Computed values

crystal & symmetry & theory & α$_V$/3 at 300 K (r2SCAN, full QHA) [×10⁻⁶ K⁻¹] & percentage of the positive CTE contribution offset by negative-Grüneisen modes at 300 K (r2SCAN) [%] & min. directional CLTE (r2SCAN, 300 K) [×10⁻⁶ K⁻¹] & maximum directional CTE α$_{max}$ (r2SCAN, 300 K) [×10⁻⁶ K⁻¹] \\
\hline
Be$_4$Nb$_3$TaB$_4$ & No. 187 & r2SCAN & 5.4 & 0.00 & 4.9 & 6.2 \\